Crystal, Symmetry, Functional, Main EELS peak energy (TDDFT) [eV]
orthorhombic OsAlB, No. 63, time-dependent LDA, 24.4
MgBe2B2C, I4/mmm, time-dependent LDA, 20.3
monoclinic Co8S9Cl60, No. 5, time-dependent r2SCAN, 23.5
cubic VOs, No. 221, time-dependent r2SCAN, 27.3